Computed values

* Ga$_7$AlAs$_8$ in No. 216, La incorporated on the Al sublattice (La$_{\mathrm{Al}}$), alloy with an ordered atomic arrangement: HSE06 (remark: a further charge may be stable) only stable charge 0.00 e
* rhombohedral Bi$_2$Te$_3$ in No. 166, interstitial Ar atom (Ar$_{\mathrm{i}}$): r²SCAN+rVV10 with HSE06 band edges (remark: a lower state may be missing; this method missed its lab check) only stable charge 0.00 e
* AlSb in No. 216, Sc incorporated on the Al sublattice (Sc$_{\mathrm{Al}}$): HSE06 only stable charge 0.00 e
* BiSbTe$_3$ in No. 10, Rh incorporated on the Bi sublattice (Rh$_{\mathrm{Bi}}$), alloy with an ordered atomic arrangement: r²SCAN+rVV10 with HSE06 band edges (remark: this method missed its lab check) only stable charge 0.00 e
* InAl$_3$As$_4$ in No. 215, Gd incorporated on the In sublattice (Gd$_{\mathrm{In}}$), alloy with an ordered atomic arrangement: DD-RSH-CAM only stable charge 0.00 e
* ZnTe in F-43m, Se on Te's site: r²SCAN+rVV10 with HSE06 band edges only stable charge 0.00 e
* MgZn$_7$Se$_8$ in No. 216, Cd incorporated on the Mg sublattice (Cd$_{\mathrm{Mg}}$), alloy with an ordered atomic arrangement: r²SCAN with HSE06 band edges only stable charge 0.00 e
* Ga$_3$AlP$_4$ in No. 215, Sc incorporated on the Ga sublattice (Sc$_{\mathrm{Ga}}$), alloy with an ordered atomic arrangement: r²SCAN with HSE06 band edges only stable charge 0.00 e
* cubic InP in No. 216, Ce incorporated on the In sublattice (Ce$_{\mathrm{In}}$): DD-RSH-CAM (remark: not checked against measurements) only stable charge 0.00 e
* α-As2Te3 in C2/m, Gd on As's site, on the 4i site with 3 Te neighbours at a mean 2.67 Å: HSE06 (remark: a lower state may be missing; this method missed its lab check) only stable charge 0.00 e
* Ge4Se3S in P-1, Sn on Ge's site, an ordered alloy, on the 2i site with 1 S + 2 Se neighbours at a mean 2.53 Å: DD-RSH-CAM only stable charge 0.00 e
* galena (PbS) in No. 225, Ca incorporated on the Pb sublattice (Ca$_{\mathrm{Pb}}$): r²SCAN+rVV10 with HSE06 band edges (remark: this method missed its lab check) only stable charge 0.00 e
* InAl3P4 in P-43m, B on In's site, an ordered alloy: r²SCAN with HSE06 band edges only stable charge 0.00 e
* antimonselite (Sb$_2$Se$_3$), O incorporated on the Se sublattice (O$_{\mathrm{Se}}$), 4c Wyckoff site, 3 Sb neighbors, mean distance 2.76 Å: r²SCAN+rVV10 with HSE06 band edges (remark: a lower state may be missing) only stable charge 0.00 e
* bixbyite In$_2$O$_3$, Gd incorporated on the In sublattice (Gd$_{\mathrm{In}}$), Wyckoff position 24d, coordinated by 6 O at an average distance of 2.19 Å: DD-RSH-CAM (remark: a further charge may be stable) only stable charge 0.00 e
* 3C-GaP, interstitial K atom (K$_{\mathrm{i}}$): HSE06 (remark: the carriers may be the host's own; a lower state may be missing; a further charge may be stable; this method missed its lab check) only stable charge 1 e